Compound	Space group	System	Theory	Remark	Result
ordered Hf0.5Zr0.5O2	#7	Co(i) migration, an ordered alloy, path: the lowest for long-range travel along one line, charge +3	DFT-r2SCAN	a change of spin could lower the barrier; a rival form or path lies close; the supercell may bias an open shell's anisotropy; not checked against measurements	dE_m/dε for in-plane biaxial strain, (001) plane (ε > 0 in tension) -20 meV/%; change in migration barrier per unit tensile strain, uniaxial stress along [100] -4 meV/%
a-SiO2 with 4.1 Si-CH3 groups/nm²	-	etch step (*O)3Si(CH3) + HF(g) → (*O)3SiF + CH4(g) (HF replacing CH3), reaction site: Si, initial bonds to O: 1.61, 1.64 and 1.66 Å, to C: 1.84 Å, bond broken: 1.84 Å, cell area: 1.45 nm²	RPBE//r2SCAN+rVV10	not checked against measurements; may include the release of crowding strain; one patch of a glass that a learned potential made; one site of one small amorphous model	reaction energy ΔEr (free reactants → free products) -1.69 eV; ΔE_rxn from isolated reactants to adsorbed products (before desorption) -1.60 eV; desorption energy E_des of the volatile product -0.09 eV
3C-silicon carbide	-	Ag(C)	DD-RSH-CAM	less sure for a partly filled d or f shell	(2+/3+) thermodynamic transition level above the valence band edge 1.29 eV; (2+/3+) thermodynamic transition level below the conduction band edge 1.16 eV; (+/2+) thermodynamic transition level above the valence band edge 1.76 eV; (+/2+) thermodynamic transition level below the conduction band edge 0.68 eV
second transition state in the aqueous cleavage of the Si-O bond of Si(OH)3-OSi(OH)3 (a cluster model of SiO2) by HF with H3PO4	-	3 further explicit waters, etchant at 1 mol/L, its parts already together, associative path; at this point: H transfer	B3LYP-D4/C-PCM	-	distance between the central Si and the leaving O 1.840 angstrom; imaginary frequency magnitude 412 1/cm
SF6 adsorbed on the hydroxylated (0001) surface of α-Al2O3, with 15.3 bridging OH groups per nm²	-	0.73 intact molecules per nm²	RPBE-D3//r2SCAN+rVV10	not checked against measurements	E_ads (negative for stable adsorption) -0.24 eV
initially bare Cu(100), after adsorbing 15.8 N per nm²	-	removal of one surface atom as Cu(g), 1.01 nm² cell	RPBE//r2SCAN+rVV10	not checked against measurements; a rebuilt layer, which a real surface needn't reach; an upper bound	minimum removal energy over the sites sampled, any ligands coming from the surface 3.32 eV
outward migration of hydrogen at W(110)	-	neglecting tunneling effects, 1.8 hydrogen atoms per square nanometer, reaching the best surface site from the best buried site no deeper than 2.15 Å	RPBE + harmonic transition-state theory on rescaled rev-vdW-DF2 geometries and vibrations	-	lg(k/s⁻¹) at 200 °C 12.9; lg(k/s⁻¹) at 300 °C 13.0; lg(k/s⁻¹) at 400 °C 13.1
amorphous InGaZnO4 with an areal OH density of 6.9 groups/nm²	-	reaction O-W(NtBu)2(NMe2)* + H2O → O-W(NtBu)2(OH)* + HNMe2 (co-reactant's ligand exchange; following O-H* + W(NtBu)2(NMe2)2 → O-W(NtBu)2(NMe2)* + HNMe2; the grafted W is bonded to one O and one OH of the surface), surface supercell of 1.16 nm²	transition-state theory on RPBE//r2SCAN+rVV10	r2SCAN+rVV10 missed its lab check on barriers; a higher saddle may lie on the way; one patch of a glass that a learned potential made	log10 of the rate coefficient in s⁻¹ for crossing the barrier out of the adsorbed state at 400 °C 2.6
aminated monoclinic HfO2(001), with 3.8 bridging NH2 and 3.8 bridging OH per nm²	-	surface Hf atom (bonded to 5 O and N, and to O of the adsorbate; 1.2 Å below the adsorbate-free surface's top heavy atom) beside the adsorbed product of the step N-H* + MoO2Cl2 → N-MoO2Cl* + HCl, coverage 0.95 per nm²	r2SCAN ΔSCF on r2SCAN+rVV10 geometries	its lab check passed, but had no case like this; the surface is metastable, as it has a lower form; the product may have lower forms; less sure for a transition metal in a compound	EB(Hf 4f7/2) − EB(substrate Hf 4f7/2) -0.30 eV; ΔBE_initial(Hf 4f7/2) vs. substrate peak -0.43 eV; final-state component of the Hf 4f7/2 CLS (referenced to the substrate line) 0.13 eV
β-silicon nitride	-	C(Si)–Hf(Si) complex, q = -1, point group C1, approximately Cs	HSE06 at r2SCAN's lattice	-	length of the shortest C–N bond at the defect center 1.379 angstrom
Ru(acac)3 on Ru(0001) precovered with 5.0 × 10¹⁴ H atoms/cm²	-	1.59 nm² cell, acac: acetylacetonate	RPBE//rev-vdW-DF2	the same calculation in rev-vdW-DF2 missed its lab check on clean surfaces; the search may have missed a lower arrangement of the layer	adsorption energy (negative values indicate binding) 1.36 eV; coverage-induced change in adsorption energy from the clean surface (positive if weaker) 0.31 eV
Sn segregant at the Ti-terminated Mo(110)/TiN(111) coincidence interface	-	interfacial solute density of one atom per 0.98 nm², 14:13 surface cells in coincidence at 0.8°, TiN side strained by 0.2% and -2.7%	DFT-r2SCAN	not checked against measurements; an idealized interface, with no sites tried inside the TiN	surface segregation energy, substitutional solute in bulk Mo to the Mo fracture surface, negative if bound -2.39 eV
clean MgO(100)	-	surface Mg atom (bonded to 5 O, and to Cl of the adsorbate; 0.2 Å above the adsorbate-free surface's top heavy atom) beside reacted HCl (split into Cl (on Mg) and H (on O)), 0.71 nm⁻² coverage	r2SCAN ΔSCF on r2SCAN+rVV10 geometries	its lab check passed, but had no case like this; other products may be lower	EB(Mg 2p3/2) − EB(substrate Mg 2p3/2) 0.71 eV; ΔBE_initial(Mg 2p3/2) vs. substrate peak 0.51 eV; final-state component of the Mg 2p3/2 CLS (referenced to the substrate line) 0.20 eV
a shorted capacitor of polar (Pca21) ZrO2 (111) between Ru(0001) electrodes	-	6 cation planes thick, hcp Ru strained to fit the film, abrupt single-domain model, polarization counted from cubic fluorite, polarized from bottom to top, with one O vacancy in the outermost layer at the bottom interface, one per 46 Å², neutral cell	r2SCAN+rVV10	not checked against measurements	vacancy–Zr NN distance in the optimized structure 2.04 angstrom; vacancy–Ru NN distance in the optimized structure 1.80 angstrom; vacancy–O NN distance in the optimized structure 2.20 angstrom
single gas-phase pair of neutral Ar and Ba atoms	-	lowest-lying state found, central collision (b = 0), energy in the centre-of-mass frame	scalar-relativistic LDA	not checked against measurements	distance of closest approach at 1000 eV 0.598 angstrom; distance of closest approach at 3000 eV 0.4081 angstrom
Al on Ga's site with added F near the interface of amorphous SiO2 on amorphous InGaZnO4 (model 2)	-	6.4 Å into the amorphous InGaZnO4 from interface 1	TASK	one site in one model; the glass itself may hold the carrier; the passivant doesn't stay bonded at the defect; includes a wider rearrangement of the stack; its depth differs with its charge; the same calculation in HSE06 missed its lab check	(+2/-1) charge transition level above the VBM of amorphous InGaZnO4 0.29 eV; (+1/-1) charge transition level above the VBM of amorphous InGaZnO4 0.25 eV
(111) face of bare gold	-	ordered monolayer of the thiol C10H5F17S (R-SH → RS* + ½ H2, R = 1H,1H,2H,2H-perfluorodecyl), 2.75 × 10¹⁴ molecules/cm², 1 per cell	r2SCAN+rVV10 on rev-vdW-DF2 geometries	this kind of calculation missed its lab check; without the metal adatoms that real thiolates bind; such changes were mostly too negative; without the herringbone reconstruction	work function shift ΔΦ on coating -0.17 eV
sulfur-doped P6₃mc GaN with 1.39% substitution on the nitrogen sublattice (6.1×10²⁰ dopant atoms/cm³)	-	neutral dopants on a regular lattice, r2SCAN cell of the dopant-free crystal, SOC off	LAK on r2SCAN geometries	the same calculation in HSE06 missed its lab check	calculated ΔEg on doping (host-like band edges) 0.015 eV
0.5 ML O(3-fold hollow)/Mo(110)-(2×1)	-	surface O atom (bonded to 3 Mo, and to Hf of the adsorbate; 0.1 Å above the adsorbate-free surface's top heavy atom; one of 2 alike) beside intact adsorbed HfBr4, 0.89 nm⁻² coverage	PBEsol ΔSCF on r2SCAN+rVV10 geometries	its lab check passed, but had no case like this; partly dissociated, with a bond stretched by over 18%	binding energy of the O 1s photoemission line (zero at the Fermi level, calibrated using one measured line) 531.24 eV
surface reaction Ta(cyclo[CCHCHCHCH])(CO)4(ads) → Ta(CO)4(ads) + cyclo[CCHCHCHCH](ads) on Al3Ta(110) (Al termination)	-	-	harmonic transition-state theory on r2SCAN+rVV10//rev-vdW-DF2	the same calculation in rev-vdW-DF2 missed its lab check on barriers	log10(kf/s⁻¹) at 200 °C 9.3; log10(kf/s⁻¹) at 300 °C 10.0; log10(kf/s⁻¹) at 400 °C 10.5; log10 of the reverse rate coefficient in s⁻¹ per surface site at 300 °C, for unit coverages of the reacting species 10.3
layered hexagonal phase of AlN with germanium on 12.5% of the cation sites and a compensating cation-vacancy concentration of 4.17% of those sites, constrained to stay flat	-	fully relaxed, single Al40Ge6N48 SQS	HSE06 on r2SCAN+rVV10 geometries	not checked against measurements	highest occupied level relative to that of the wurtzite phase, aligned at the anions -0.24 eV; conduction band minimum relative to that of the wurtzite phase, anion-aligned -0.06 eV
diamond cubic Si	Fd-3m	interstitial Au, net spin 1 μB at charge 0 and 0 μB at charge -1, in a metastable form at charge 0	DFT-r2SCAN	one charge is never the lowest (negative U); this method missed its lab check	(-/0) thermodynamic transition level above the valence band edge 0.72 eV; (-/0) thermodynamic transition level below the conduction band edge 0.06 eV
In-Ga-Zn oxide (amorphous, 1:4:1 metal atomic ratio)	-	O atom (bonded to 2 Ga and 1 Zn; 3.46 Å from the defect) at an O vacancy (charge 0; the missing O was bonded to 3 Ga; nearest metals Ga at 1.6 Å, Ga at 1.7 Å, Ga at 2.4 Å, Ga at 2.8 Å and Ga at 3.2 Å)	DFT-r2SCAN	not checked against measurements; a learned potential made the glass; with the core hole its sign may differ	initial-state oxygen 1s core-electron binding energy minus its mean value in the film without defects 0.08 eV; initial-state ΔBE(O 1s) vs. the same atom without the defect -0.03 eV
amorphous MoO3 slab with a surface OH density of 4.1 per nm², modeling the native oxide on molybdenum	-	reaction O-H* + HfCp(OMe)3 → O-Hf(C5H5)(OMe)2* + MeOH (HfCp(OMe)3 = (cyclopentadienyl)trimethoxohafnium), 1.46 nm² slab cell, gas phase at 10 Pa	transition-state theory on r2SCAN+rVV10	this method missed its lab check on sticking probabilities; an upper limit; from a constrained structure, not a true saddle; includes a rearrangement of the surface; one patch of a glass that a learned potential made; with estimated vibrations	Arrhenius parameter Ea for the rate constant from the adsorbed state at 250 °C 0.88 eV; log10 of the forward prefactor in s⁻¹ at 250 °C, with the adsorbed state as the initial state 13.6; decadic logarithm of the rate coefficient in s⁻¹ for reaction out of the adsorbed state at 250 °C 5.2
fluorinated monoclinic ZrO2(001) with 7.5 bridging fluorine atoms per nm², after adsorbing 5.6 HF molecules per nm²	-	cell area 1.07 nm²	r2SCAN+rVV10	a rebuilt layer, which a real surface needn't reach; from a provisional projection	avg. ICOHP (O–Zr back bonds, intact), before modification, surface O binding 1 added H -6.78 eV; back-bond strength as mean ICOHP after modification, intact O–Zr bonds of surface O bonded to 1 added H -4.42 eV
a-TiO2 slab with 4.1 surface OH per nm²	-	reaction O-H* + Ru(EtCp)2 → O-Ru(EtCp)* + EtCpH (Ru(EtCp)2 = bis(ethylcyclopentadienyl)ruthenium) at a full inhibitor layer of aniline (bound by aniline + OH* → C6H6N* + H2O; 2.7 per nm²), less one molecule per cell,, 1.46 nm² slab cell, gas phase at 10 Pa	transition-state theory on r2SCAN+rVV10	not checked against measurements; one patch of a glass that a learned potential made; the separated products may be too high; with estimated vibrations	Ea,des of the gaseous product at 250 °C (Arrhenius) 0.96 eV; log10(A_des / s⁻¹) for the gaseous product at 250 °C 18.3; log10 of the rate coefficient for desorption of the gaseous product in s⁻¹ at 250 °C 9.0
single Ir adatom on 1 ML pseudomorphic Ir/Rh(111)	-	-	DFT-PBEsol	the added element's arrangement is assumed	d_min(adatom–Ir) at the lowest-energy adsorption site 2.43 angstrom; adatom z coordinate at its ground-state site, with the clean surface's topmost atom at z = 0 1.85 angstrom; Bader charge q in the most favorable site -0.04 e; absolute value of the Hirshfeld-projected spin moment on the adatom, most stable site 0.00 μB; energy of the hcp hollow relative to the fcc hollow -0.015 eV
gas-phase silylation Cu(iPr-amd) + SiH4 → Cu(SiH3) + HiPr-amd	-	HiPr-amd: N,N'-diisopropylacetamidine, iPr-amd: N,N'-diisopropylacetamidinate	transition-state theory with Eckart tunneling on PBE0-D3(BJ)//ωB97X-D3(BJ)	not checked against measurements; the pair may be trapped as a complex	common logarithm of the high-pressure limiting rate coefficient in cm³ molecule⁻¹ s⁻¹ at 100 °C -10.3; common logarithm of the high-pressure limiting rate coefficient in cm³ molecule⁻¹ s⁻¹ at 200 °C -11.0; common logarithm of the high-pressure limiting rate coefficient in cm³ molecule⁻¹ s⁻¹ at 300 °C -11.4; common logarithm of the high-pressure limiting rate coefficient in cm³ molecule⁻¹ s⁻¹ at 400 °C -11.7
substrate-free SnO2 film (tetragonal rutile, P42/mnm) with (101) orientation and 6 layers of cations	-	after adsorption of 1 NH3 per 27 Å² on each of the two surfaces	r2SCAN+rVV10	not checked against measurements	effective CN in cation plane 1, numbered from the surface inward and averaged over both faces 5.4; effective CN in cation plane 2, numbered from the surface inward and averaged over both faces 6.0; effective CN in cation plane 3, numbered from the surface inward and averaged over both faces 6.0
amorphous In-Ga-Zn oxide (In:Ga:Zn = 3:1:2)	-	In atom (bonded to 6 O; 3.89 Å from the defect) at interstitial H (charge -1; as a hydroxyl; nearest metals Zn at 2.5 Å, Ga at 2.6 Å, Zn at 2.6 Å, Zn at 2.6 Å and In at 2.7 Å)	DFT-r2SCAN	not checked against measurements; a learned potential made the glass; it may ionize in a larger cell; metals trap two of the electrons, and in HSE06 such forms are almost never as stable as charge +1; includes a lasting rearrangement of the glass; without the cell's charged background, about 0.2 eV higher per unit of positive charge; with the core hole its sign may differ	initial-state indium 1s core-electron binding energy minus its mean value in the film without defects 0.36 eV; initial-state ΔBE(In 1s) vs. the same atom without the defect -0.03 eV
[WO(OH)2(H2O)3]⁺ cation in water	-	spin-1/2 octahedral complex	ωB97M-V/SMD//B3LYP-D4 with 12 explicit outer waters	-	average net IAO charge on all outer waters combined 0.46 e